DFT results

crystal & case & method & remark & average initial-state Ta 4f BE shift due to the defect for the 2 atoms in the lower-valued of 2 groups 1.9 Å from its center [eV] & defect-induced initial-state Ta 4f binding-energy shift for one atom 1.9 Å from the defect center (higher-valued of 2 site types at that distance) [eV] & defect-induced initial-state Ta 4f core-level shift for one atom 2.1 Å from the defect center [eV] & mean initial-state Ta 4f core-level shift (CLS) in binding energy due to the defect for 2 atoms at 2.2 Å from its centre [eV] & defect-induced initial-state N 1s core-level shift for one atom 2.9 Å from the defect center [eV] & defect-induced initial-state N 1s binding-energy shift for one atom 3.0 Å from the defect center (lower-valued of 2 site types at that distance) [eV] \\
\hline
a-HfO$_{2}$ between two TaN(001) contacts (4.8 extra O/nm²) & N vacancy (4.4 Å into the electrode from the electrode's outer plane; nearest its centre are Ta at 1.9 Å, Ta at 1.9 Å and Ta at 1.9 Å) in a stack & PBEsol on r²SCAN geometries & atoms' shifts narrowly missed their lab check; one small model of the interface; the stack has a lower, rebuilt form & -0.62 & -0.37 & -0.70 & -0.42 & -0.09 & -0.12 \\